α-cristobalite SiO2(101) slab carrying 4.9 OCH3 per nm² of surface, surface C atom (bonded to 3 H, and to C of the adsorbate; 0.2 Å above the adsorbate-free surface's top heavy atom) beside reacted CO (turned into C2H3O (with CH3 from the slab, on O)), areal coverage of 0.61 per square nanometer by r2SCAN ΔSCF on r2SCAN+rVV10 geometries (remark: its lab check passed, but had no case like this; other products may be lower) -> binding energy Eb of the carbon 1s level with respect to the vacuum level of the surface without adsorbates (calibrated to one measured line) 289.89 eV
isolated slab with 5 metal-atom layers built from bulk P42/nmc Hf0.5Zr0.5O2 in the (101) orientation, cations ordered in alternating Hf and Zr planes, 3 HCl added to each face of the 45 Å² surface cell, Miller indices for a 3.6 × 3.6 × 5.2 Å cell by PBEsol on r2SCAN+rVV10 geometries (remark: not checked against measurements; it may have no barrier to the lower form; sensitive to the arrangement of H; only metastable) -> vacuum-level difference ΔE_vac between the two sides (absolute value) 0.20 eV
a-InGaO (In:Ga = 1:1), O atom (bonded to 1 In and 2 Ga; 3.89 Å from the defect) at interstitial H (charge -1; as H on metal; nearest metals In at 1.7 Å, Ga at 2.7 Å, In at 2.8 Å, Ga at 2.8 Å and Ga at 3.4 Å) by DFT (r2SCAN) (remark: not checked against measurements; a learned potential made the glass; usually not the lowest form at this charge; without the cell's charged background, about 0.2 eV higher per unit of positive charge; with the core hole its sign may differ) -> initial-state ΔBE(O 1s) vs. the O mean in the defect-free film 0.56 eV, O 1s binding energy shift in the initial-state approximation, relative to the same atom without the defect 0.12 eV
reactant complex of the gas-phase abstraction Ni(tmeda)Cl2 + NH2 → Ni(CH3N(CH3)CH2CHN(CH3)CH3)Cl2 + NH3, doublet; tmeda: tetramethylethylenediamine by ωB97X-D3(BJ) (remark: spin-contaminated) -> C-H bond length (bond that breaks during the reaction) 1.10 Å, Mayer bond order for the carbon–hydrogen bond that undergoes cleavage in the reaction 0.92, r_N–H (bond formed during the reaction) 2.97 Å, MBO of the N–H bond that forms in the reaction 0.00
aqueous cleavage of the Si-O bond of Si(OH)2-O in the ring Si(OH)2O(SiH2O)3 (a cluster model of SiO2) by HF with HCl, reactants plus 3 explicit H2O, preformed etchant complex conc. 1 M, associative mechanism by r2SCAN-D4/SMD//B3LYP-D4 (remark: this method missed its lab check) -> Gibbs free energy change from the separated reactants to the product complex at 25 °C 4.5 kJ/mol
(0001)-oriented wurtzite Al0.75Y0.25N between short-circuited zirconium-terminated ZrN(111) electrodes, 8-cation-layer monodomain film, minority cations ordered in zigzag chains, sharp interfaces, NaCl-type ZrN electrodes strained to the film lattice, layer index increasing in the direction of the polarization by r2SCAN+rVV10 (remark: not checked against measurements) -> plane-resolved DOS at E = EF in cation plane no. 7 0.0074 per eV per cation, plane-resolved DOS at E = EF in cation plane no. 8 0.058 per eV per cation
amorphous phase of In-Ga-Zn-O with 2:1:2 cation stoichiometry, In atom (bonded to 6 O; to 5 O without the defect; 3.84 Å from the defect) at an O vacancy holding one H (charge -1; as H on metal; the missing O was bonded to 3 In and 1 Zn; nearest metals In at 1.8 Å, In at 2.2 Å, Zn at 2.2 Å, In at 2.3 Å and Zn at 3.7 Å) by LAK on r2SCAN geometries (remark: such values missed their lab check, which had only other elements; a learned potential made the glass; it may ionize in a larger cell; metals trap two of the electrons, and in HSE06 such forms are almost never as stable as charge +1) -> ¹¹⁵In NQCC (C_Q) -272 MHz
OH/NH-terminated β-Si3N4(0001) (6.0 and 6.0 nm⁻², respectively), reaction O-H* + WF6 → O-WF5* + HF (first ligand exchange), A_cell = 1.50 nm² by RPBE//r2SCAN+rVV10 (remark: not checked against measurements) -> net energy change from isolated reactants to isolated products 0.40 eV, ΔE from infinitely separated reactants to infinitely separated products for the best of the sites tested 0.31 eV, pre-desorption reaction energy E_rxn (vs. separated reactants) 0.86 eV, ΔE for desorption of the volatile product -0.47 eV